Calculated properties

1. Ce2Pt4Sn3Zn (P-4m2, no. 115), biaxially strained by -1.5% in the (110) plane: SOGGA11 D(E) averaged from about 0.2 eV below to about 0.2 eV above E_F 1.940 states/eV per atom, spin polarisation of the electronic states near the Fermi level 61.17 %, maximum local spin moment 0.674 Bohr magnetons
2. Ta3Ti2W3 (Immm, no. 71): r²SCAN+SOC D(E) averaged from about 0.2 eV below to about 0.2 eV above E_F 0.985 states/eV per atom
3. Al2CSc4SiZr2 (I4/mmm, no. 139), -2.4% [100] uniaxial strain: DFT (PBEsol) D(E) averaged from about 0.2 eV below to about 0.2 eV above E_F 0.470 states/eV per atom, E(ε) − E(0) 4.512 meV/atom, uniaxial normal stress (compression negative) -2.933 GPa
4. SnSi2 (Imma): r²SCAN+SOC D(E) averaged from about 0.2 eV below to about 0.2 eV above E_F 0.391 states/eV per atom
5. AlRu7 (Fm-3m, no. 225): SOGGA D(E) averaged from about 0.2 eV below to about 0.2 eV above E_F 1.124 states/eV per atom
6. PtTi (R-3m, no. 166): DFT-LDA D(E) averaged from about 0.2 eV below to about 0.2 eV above E_F 1.350 states/eV per atom, average electron speed at the Fermi level 3.341 10⁵ m/s
7. Mo3Nb (Immm, no. 71): r2SCAN meta-GGA D(E) averaged from about 0.2 eV below to about 0.2 eV above E_F 0.480 states/eV per atom, average electron speed at the Fermi level 7.820 10⁵ m/s
8. Hg6Mg2Sr (Immm, no. 71), biaxially strained by +3.6% in the (001) plane: r²SCAN+SOC D(E) averaged from about 0.2 eV below to about 0.2 eV above E_F 0.334 states/eV per atom